{"formula": "defect chalcopyrite Al2Se4Zn", "case": "300 K", "xc": "r2SCAN", "lattice thermal conductivity along the a axis [W/m-K]": 8.7, "lattice contribution to the b-axis thermal conductivity [W/m-K]": 8.7, "lattice thermal conductivity κl in the c direction [W/m-K]": 11}